Y2ScIn3 (P4/mmm) was studied in DFT (r2SCAN), where its elastic shear modulus equals 25.6 GPa, its Young's modulus E equals 67.8 GPa, its Poisson's ratio σ equals 0.32, its density equals 6.26 g/cm^3, its K equals 63.9 GPa and its universal elastic anisotropy index equals 5.4.
Within DFT (r2SCAN), Ta (Im-3m) is found to have an elastic shear modulus of 66.4 GPa, a Young's modulus E of 180 GPa, a Poisson's ratio σ of 0.35, a density of 16.6 g/cm^3, a K of 204 GPa and a universal elastic anisotropy index of 0.16. In experiments on it, the shear modulus is 68.9 GPa (fiber), the Young's modulus is 186 GPa (body-centered cubic, 298 K), the Poisson's ratio is 0.342 (bcc), the density is 16.68 g/cm³ (bcc) and the bulk modulus is 196.3 GPa (bcc, polycrystal, 298 K).
Within DFT (r2SCAN), AgMnOTe (P4/nmm) is found to have an elastic shear modulus of 22.9 GPa, a Young's modulus E of 61.8 GPa, a Poisson's ratio σ of 0.35, a density of 6.40 g/cm^3, a K of 56.7 GPa and a universal elastic anisotropy index of 4.9.
YIrGa3 (Pm-3m) was studied in DFT (r2SCAN), where its elastic shear modulus equals 62.5 GPa, its Young's modulus E equals 161 GPa, its Poisson's ratio σ equals 0.29, its density equals 9.38 g/cm^3, its K equals 128 GPa and its universal elastic anisotropy index equals 0.14.